Computed values

Task: estimate the DFT (r2SCAN) result for S on As's site next to S on As's site in CuAu-I ordered InGaAs2 [P-4m2] (an ordered alloy).
Answer: binding energy (S_As^+ + S_As^+ → (S_As–S_As)^2+, isolated defects minus complex) -0.24 eV

Task: estimate the DFT (r2SCAN) result for Sc2SiS(110) [#63] (Sc termination above S, Sc and Si).
Answer: Sc surface-atom displacement along the outward normal, referenced to the slab center -0.11 angstrom